{"compound": "Ga1 In1 P1 Sb1", "space_group": "Pmm2, no. 25", "system": "+1.6% biaxial strain in the (010) plane, other dimensions held", "method": "GGA-PBEsol", "lowest zone-centre optic mode frequency (negative when imaginary) [cm^-1]": 56.98}
{"compound": "hexagonal ZnSe", "system": "+1% biaxial strain in the (0001) plane", "method": "GGA-PBEsol", "lowest zone-centre optic mode frequency (negative when imaginary) [cm^-1]": 52.42}
{"compound": "Cu1 La1 O1 S1", "space_group": "P4/nmm, no. 129", "system": "-1.5% uniaxial strain along [110]", "method": "GGA-PBEsol", "lowest zone-centre optic mode frequency (negative when imaginary) [cm^-1]": 67.86, "⟨ε∞⟩": 7.609, "isotropically averaged refractive index n(λ → ∞)": 2.759}
{"compound": "Mn2 S1 Se1", "space_group": "R-3m, no. 166", "system": "+1.5% biaxial strain in the (0001) plane", "method": "SevenNet-0 (machine-learned potential)", "lowest zone-centre optic mode frequency (negative when imaginary) [cm^-1]": 103.4}
{"compound": "cubic antiperovskite Ca3GeO", "method": "LDA", "remark": "doubtful", "lowest zone-centre optic mode frequency (negative when imaginary) [cm^-1]": 108.7}
{"compound": "Ge3Si", "space_group": "P-6m2", "system": "+3% uniaxial strain along [0001], other dimensions held", "method": "r²SCAN", "lowest zone-centre optic mode frequency (negative when imaginary) [cm^-1]": 53.10}
{"compound": "C6 Si5 Sn1", "space_group": "P3m1, no. 156", "method": "GFN1-xTB (tight binding)", "lowest zone-centre optic mode frequency (negative when imaginary) [cm^-1]": 81.19}
{"compound": "Ge6 Hf1 Si5", "space_group": "P3m1, no. 156", "method": "PET-MAD-S 1.6 (machine-learned potential)", "lowest zone-centre optic mode frequency (negative when imaginary) [cm^-1]": 10.86}
{"compound": "hexagonal H4NF", "system": "+4.5% shear strain between [1-100] and [0001]", "method": "GGA-PBE", "lowest zone-centre optic mode frequency (negative when imaginary) [cm^-1]": 60.55, "⟨ε∞⟩": 1.780, "isotropically averaged refractive index n(λ → ∞)": 1.334, "observed": "unstrained H4NF (solid, P63mc): refractive index = 1.315 (at 589 nm)"}
{"compound": "C1 Hg1 O1 Sn1", "space_group": "R3m, no. 160", "system": "+5.4% shear strain between [1-100] and [0001]", "method": "PBE+D3", "lowest zone-centre optic mode frequency (negative when imaginary) [cm^-1]": 34.02}
{"compound": "In1 La2 O6 Sc1", "space_group": "R3, no. 146", "method": "MACE-MPA-0 (machine-learned potential)", "lowest zone-centre optic mode frequency (negative when imaginary) [cm^-1]": 104.3}
{"compound": "chalcopyrite CuGaTe2", "method": "GGA-PBE", "lowest zone-centre optic mode frequency (negative when imaginary) [cm^-1]": 56.04}